Computed values

| Crystal | Space group | Theory | ΔE_f [eV per atom] |
|---|---|---|---|
| NaSbSe2 | R-3m | DFT-r2SCAN | -0.72 |
| KHg2NbMo2Te2Se4 | C2 | r²SCAN+rVV10 | -0.68 |
| CdGe6Te7 | Cm | r²SCAN+rVV10 | -0.09 |
| Be3Al2GeSe4 | C2 | r²SCAN+rVV10 | -0.64 |
| NaCaTa2O4F | P-6c2 | DFT-r2SCAN | -2.85 |
| K6Ca4Mn10Sn3Sb7 | P4mm | DFT-PBEsol | -0.20 |
| chalcopyrite BeSiAs2 | I-42d | DFT-r2SCAN | -0.30 |
| Ti2PTe2 | R-3m | r²SCAN+rVV10 | -1.04 |
| Sr2CaLa2Ce3O12 | Amm2 | DFT-r2SCAN | -3.49 |
| Nb4SnTe | P4mm | r²SCAN+rVV10 | -0.16 |
| Hg2Zn | Pnnm | DFT-r2SCAN | 0.09 |
| Bi8TiF6 | P1 | DFT-r2SCAN | -1.61 |
| Mg4Ag3 | I4/mmm | DFT-r2SCAN | -0.19 |
| AlNbO3 | P-1 | DFT-r2SCAN | -2.80 |
| BiScTe | P4/nmm | r²SCAN+rVV10 | -0.89 |
| Na2GeBrCl3 | Cm | r²SCAN+rVV10 | -1.53 |
| TaCuSi | P4/nmm | DFT-r2SCAN | -0.44 |
| AgZnAuSiTe4 | I-4 | r²SCAN+rVV10 | -0.16 |
| Cs4GeTe4 | P-43n | r²SCAN+rVV10 | -1.02 |
| Hf14Zr2C9 | R-3m | DFT-r2SCAN | -0.83 |
| Cs2ZnPb | Cmcm | DFT-r2SCAN | -0.23 |
| half-Heusler LiAlSi | - | DFT-r2SCAN | -0.25 |
| KY2CCl2 | P63/mmc | DFT-r2SCAN | -1.57 |
| Mn3Au4O8 | P41212 | r²SCAN+U | -1.02 |
| Zr3Zn2AlN | Fd-3m | DFT-r2SCAN | -0.90 |
| MnFeCo4 | P3m1 | DFT-r2SCAN | -0.14 |
| ordered K0.5Na4.5InO4 | Pnma | DFT-r2SCAN | -1.55 |
| Ti2V4C5 | C2/m | DFT-r2SCAN | -0.78 |
| Ru2TiSb | I4/mmm | r²SCAN+rVV10 | -0.49 |
| HfTa2Nb | F-43m | DFT-r2SCAN | 0.10 |
| WOs | Pmma | DFT-r2SCAN | 0.12 |
| NbZn2Ga | P4/mmm | DFT-r2SCAN | -0.31 |